First-principles data

Calculations on tetragonal Al2Sr3O6 (I4/mmm, no. 139) with sX-LDA yield a calculated Eg^dir of 3.694 eV. When Al2Sr3O6 (Pa-3) is measured, the band gap is 6.3 eV.
Calculations on the (010) surface plane of monoclinic Al3BNP3 (Cm, no. 8) (7.0 Å thick) with HSE12 yield a calculated Eg^dir of 2.226 eV.